Task: estimate the r²SCAN+rVV10 result for melt-quenched amorphous 29Ta2O5–23.7Al2O3–47.3HfO2 (mol%) (remark: a learned potential made the glass).
Answer: minimum thermal conductivity at 300 K (Cahill-Pohl model) 0.89 W/(m K), Cahill-Pohl minimum thermal conductivity at high temperature 0.98 W/(m K), longitudinal acoustic (LA) sound velocity vLA 4.69 km/s and transverse acoustic velocity 2.48 km/s

Q: What does r²SCAN+rVV10 give for melt-quenched amorphous B37H32N31 (mass density 2.618 g cm⁻³) (remark: a learned potential made the glass; the glass is under strong stress)?
A: The minimum thermal conductivity at 300 K (Cahill-Pohl model) is 2.0 W/(m K), the Cahill-Pohl minimum thermal conductivity at high temperature is 5.0 W/(m K), the longitudinal acoustic (LA) sound velocity vLA is 13.0 km/s and the transverse acoustic velocity is 7.56 km/s.

Q: What does r²SCAN+rVV10 give for melt-quenched amorphous 69.6SnO2–24.2In2O3–6.2SiO2 (mol%) (remark: a learned potential made the glass)?
A: The minimum thermal conductivity at 300 K (Cahill-Pohl model) is 0.95 W/(m K), the Cahill-Pohl minimum thermal conductivity at high temperature is 1.1 W/(m K), the longitudinal acoustic (LA) sound velocity vLA is 5.24 km/s and the transverse acoustic velocity is 2.66 km/s.

Q: What does r²SCAN+rVV10 give for amorphous Si61Ti25Al8Zr6 oxide (remark: a learned potential made the glass)?
A: The minimum thermal conductivity at 300 K (Cahill-Pohl model) is 1.0 W/(m K), the Cahill-Pohl minimum thermal conductivity at high temperature is 1.2 W/(m K), the longitudinal acoustic (LA) sound velocity vLA is 5.58 km/s and the transverse acoustic velocity is 3.27 km/s.